formula	space group	case	theory	remark	result
Lu2S2Te	Immm	-	r2SCAN	-	shear modulus (Hill average) 27.73 GPa; Young's modulus (Hill average) 71.00 GPa; Poisson's ratio (Hill average) 0.280; longitudinal speed of sound in a polycrystal 3.778 km/s; transverse speed of sound in a polycrystal 2.087 km/s; elastic Debye temperature 227.3 K
Ca2VIr3	P63/mmc	(10-10) surface, 9.5 Å film	HSE06	doubtful: it includes the strain energy of another functional's geometry	surface energy 1.55 J/m²
CoPSe	Pca21	-	HISS	-	calculated band gap 2.13 eV
Sc2InN	P63/mmc	(10-10) surface, 14.0 Å film	LDA	-	density of states within about 0.2 eV of the Fermi level 0.706 states/eV per atom
Ag4LaMg2Ca	R-3m	neutral Ag-on-Ca antisite defect, supercell size: 32 atoms, reference: pure elements	PBEsol	-	formation energy 0.86 eV
NbTlNa2O4	I-42m	(100)-oriented surface, 14.7-Å-thick slab	r2SCAN	-	ionization energy 6.36 eV
AlInSc2N4	Pmm2	-	HSE06	-	calculated widest gap near the Fermi level 2.266 eV; calculated gap between filled and empty levels 2.266 eV
ZnTaTiC	R3m	(11-20)-oriented surface, 9.2-Å-thick slab	GAM	-	density of states within about 0.2 eV of the Fermi level 0.617 states/eV per atom
Hf15Te10Br2	Cm	dopants on nearby sites	HSE06	doubtful: it includes the strain energy of another functional's geometry	interaction energy of the pair (negative for attraction) 0.067 eV
Cd2NaCsSb2	P-3m1	(11-20)-oriented surface, 12.1-Å-thick slab	r2SCAN	-	surface energy 0.30 J/m²
SnAl2CdO6	R3	neutral Cd-on-Al antisite defect (site 1 of 2), supercell of 40 atoms	mBEEF	-	calculated widest gap near the Fermi level 2.560 eV; calculated gap between filled and empty levels 0.000 eV
V2TiBaO8	P-3m1	(10-10)-oriented surface, 4.8-Å-thick slab	HSE06	-	ionization energy 4.54 eV